crystal & functional & Al–F internuclear separation for the new bond in the first-listed product [Å] & BO_Mayer(Al–F) of the new bond in product 1 & Hirshfeld charge of Al in the first product [e] & length of the new hydrogen–carbon bond in the second reaction product [Å] & BO_Mayer(H–C) of the new bond in product 2 \\
\hline
the gas-phase protolysis Al(C2H5)2F + HF → Al(C2H5)F2 + C2H6 & ωB97X-D3(BJ) & 1.65 & 1.10 & 0.72 & 1.10 & 0.98 \\